First-principles data

With r²SCAN+rVV10, we obtain for MoGaSbSe5 (P3) a computed band gap of 0.62 eV. With r²SCAN+U, we obtain for Ni3Zn2Cd3Mg13O21 (Cm) a computed band gap of 2.02 eV. Experimentally, B2O3 (amorphous) has an optical gap of 7.2 eV. Calculations on beta-B2O3 (Cmc21) with DFT-HSE06 yield a computed band gap of 10.64 eV. With DFT-HSE06, we obtain for La4Tc3O12 (lanthanum technetium oxide) (R-3) a computed band gap of 3.01 eV. Calculations on Ag3SeO4F (P-43m) with DFT-HSE06 yield a computed band gap of 1.99 eV. Calculations on PdScTe3 (palladium scandium telluride) (Cm) with r²SCAN+rVV10 yield a computed band gap of 0.00 eV. Calculations on Lu2Cr7N9 (P-3m1) with DFT-HSE06 yield a computed band gap of 1.96 eV. With DFT-r2SCAN, we obtain for BaGa2MoS6 (barium gallium molybdenum sulfide) (P1) a computed band gap of 1.94 eV.